HgPdS2 (space group C2/c) was studied in r2SCAN+rVV10, where its mean Bader basin volume (Hg) equals 25.7 Å³, its mean Bader basin volume (Pd) equals 19.6 Å³ and its mean Bader basin volume (S) equals 24.9 Å³.

Sc$_2$Co (space group I4/mmm) was studied in DFT-r2SCAN, where its mean Bader basin volume (Sc) equals 14.6 Å³ and its mean Bader basin volume (Co) equals 28.3 Å³.

Cs2SrCo3F12 (space group C2/m) was studied in r2SCAN+U, where its mean Bader basin volume (Cs) equals 36.1 Å³, its mean Bader basin volume (Sr) equals 16.6 Å³, its mean Bader basin volume (Co) equals 7.9 Å³ and its mean Bader basin volume (F) equals 14.8 Å³.

Within r2SCAN+rVV10, CuTeSe3 (space group P-1) is found to have a mean Bader basin volume (Cu) of 13.8 Å³, a mean Bader basin volume (Te) of 30.5 Å³ and a mean Bader basin volume (Se) of 29.6 Å³.

K$_4$SrSi$_3$O$_9$ (space group Ama2) was studied in DFT-r2SCAN, where its mean Bader basin volume (K) equals 19.1 Å³, its mean Bader basin volume (Sr) equals 17.0 Å³, its mean Bader basin volume (Si) equals 2.9 Å³ and its mean Bader basin volume (O) equals 17.6 Å³.

Within DFT-r2SCAN, LaCo$_2$GaN (space group Cmcm) is found to have a mean Bader basin volume (La) of 19.3 Å³, a mean Bader basin volume (Co) of 13.6 Å³, a mean Bader basin volume (Ga) of 16.0 Å³ and a mean Bader basin volume (N) of 12.2 Å³.

Within r2SCAN+U, SrGeMoO$_5$ (space group C2/c) is found to have a mean Bader basin volume (Sr) of 16.6 Å³, a mean Bader basin volume (Ge) of 7.9 Å³, a mean Bader basin volume (Mo) of 10.7 Å³ and a mean Bader basin volume (O) of 14.5 Å³.

Eu$_2$SiN$_3$ (space group Cmce) was studied in DFT-r2SCAN, where its mean Bader basin volume (Eu) equals 16.8 Å³, its mean Bader basin volume (Si) equals 3.2 Å³ and its mean Bader basin volume (N) equals 15.6 Å³.

PdPtSbO$_6$ (space group C2/c) was studied in DFT-r2SCAN, where its mean Bader basin volume (Pd) equals 13.1 Å³, its mean Bader basin volume (Pt) equals 12.2 Å³, its mean Bader basin volume (Sb) equals 9.1 Å³ and its mean Bader basin volume (O) equals 11.4 Å³.

Within DFT-r2SCAN, CuAg$_2$ (space group P4/nmm) is found to have a mean Bader basin volume (Cu) of 12.2 Å³ and a mean Bader basin volume (Ag) of 16.9 Å³.

MgPd$_8$P$_2$ (space group C2/m) was studied in DFT-r2SCAN, where its mean Bader basin volume (Mg) equals 5.6 Å³, its mean Bader basin volume (Pd) equals 17.0 Å³ and its mean Bader basin volume (P) equals 11.8 Å³.

Within DFT-r2SCAN, ν-dysprosium orthoborate (space group P$\bar{1}$) is found to have a mean Bader basin volume (Dy) of 13.0 Å³, a mean Bader basin volume (B) of 1.5 Å³ and a mean Bader basin volume (O) of 13.6 Å³.

Na$_3$Cu$_3$P$_2$ (space group R$\bar{3}$m) was studied in DFT-r2SCAN, where its mean Bader basin volume (Na) equals 9.8 Å³, its mean Bader basin volume (Cu) equals 17.6 Å³ and its mean Bader basin volume (P) equals 32.0 Å³.

Sc2SbSe (space group R-3m) was studied in DFT-r2SCAN, where its mean Bader basin volume (Sc) equals 11.9 Å³, its mean Bader basin volume (Sb) equals 36.7 Å³ and its mean Bader basin volume (Se) equals 30.9 Å³.

La3Ni7Au2 (space group R-3m) was studied in DFT-r2SCAN, where its mean Bader basin volume (La) equals 19.9 Å³, its mean Bader basin volume (Ni) equals 14.2 Å³ and its mean Bader basin volume (Au) equals 19.4 Å³.

Within r2SCAN+rVV10, SrSnBi (space group Cm) is found to have a mean Bader basin volume (Sr) of 21.4 Å³, a mean Bader basin volume (Sn) of 36.9 Å³ and a mean Bader basin volume (Bi) of 42.1 Å³.